| crystal | space group | system | functional | energy of formation [eV] |
|---|---|---|---|---|
| monoclinic SrCuNiF6 | C2, #5 | neutral fluorine vacancy defect (Vac_F) (site 3 of 3), 27-atom cell, from the pure elements | r2SCAN meta-GGA | 4.36 |